Computed values

GFN1-xTB (tight binding) run on Ga₃P₂As [I4̄m2, tetragonal] finished: shear modulus (Hill average) = 34.25 GPa, Young's modulus (Hill average) = 87.45 GPa, elastic constant C11 = 116.5 GPa, elastic constant C12 = 30.50 GPa, elastic constant C13 = 48.77 GPa, elastic constant C33 = 98.29 GPa
PET-OMAD-S (machine-learned potential) run on YSc2Ga3N6 [C2/m] finished: shear modulus (Hill average) = 113.4 GPa, Young's modulus (Hill average) = 277.0 GPa, Poisson's ratio (Hill average) = 0.221, longitudinal speed of sound in a polycrystal = 7.364 km/s, transverse speed of sound in a polycrystal = 4.405 km/s, elastic Debye temperature = 649.1 K
MACE-MPA-0 (machine-learned potential) run on Al₃BP₂As₂ [Pmm2, orthorhombic] finished: shear modulus (Hill average) = 39.77 GPa, Young's modulus (Hill average) = 104.3 GPa, Poisson's ratio (Hill average) = 0.311, Vickers hardness (empirical estimate) = 6.005 GPa, longitudinal speed of sound in a polycrystal = 6.726 km/s, transverse speed of sound in a polycrystal = 3.524 km/s
SevenNet-l3i5 (machine-learned potential) run on ordered Sn₀.₅Si₀.₅O₂ [F4̄3m, cubic] finished: shear modulus (Hill average) = 21.03 GPa, Young's modulus (Hill average) = 58.89 GPa, elastic constant C11 = 112.9 GPa, elastic constant C12 = 91.05 GPa, elastic constant C44 = 32.56 GPa, Poisson's ratio (Hill average) = 0.400